orthorhombic YIrZn2 (010) surface [No. 63]
functional: r2SCAN
remark: on (010), next to Y and Zn
energy barrier for N2 dissociation from the molecularly adsorbed state (r²SCAN): 1.23 eV
energy barrier for dissociating gaseous N2 on the surface (r²SCAN): 0.88 eV
r2SCAN energy of N2 fragments coadsorbed on neighboring sites: 0.19 eV
N2 dissociation TS energy (r2SCAN): 0.876 eV

rhombohedral Ti6N (11-23) surface [No. 148]
functional: r2SCAN
work function Φ: 4.01 eV

orthorhombic CdVO3Cl [No. 62]
functional: r²SCAN+rVV10
DOS effective mass of electrons m_de: 15.27 mₑ
valence-band DOS effective mass: 11.75 mₑ
minimum CB to CB+1 separation ΔE_min around the CBM: 0.00 eV
effective electron mass m_n* in the direction of lowest mass: 3.94 mₑ
absolute CBM offset between spin channels: 0.00 eV
energy of the next band above the CBM at the same k-point, relative to the CBM: 0.00 eV

cubic Pd6CuTe (331) surface [No. 225]
functional: r2SCAN
specific surface energy: 1.27 J m⁻²

Cd2Sn2SbAs3 [C2]
functional: r²SCAN+rVV10
crystallographic density D_x: 5.69 g/cm3
energy above the lowest-energy combination of other phases: 11 meV per atom
cohesive energy of the solid: 2.83 eV/atom

cubic MgMo2O4 [No. 216], no spin
functional: r²SCAN+U
volume per atom: 11.2 Å3/atom

Mg32Rh31InSi32 [Cm]
functional: r2SCAN
crystallographic density D_x: 5.58 g/cm3
energy above the lowest-energy combination of other phases: 8 meV per atom
cohesive energy of the solid: 4.63 eV/atom
density of states at the Fermi level: 0.34 per eV per atom

rhombohedral Ca2Cu12Zn5 [No. 166], face: (0 0 1)
functional: r2SCAN
E_surf of the energetically most favourable (001) termination: 1.00 J m⁻²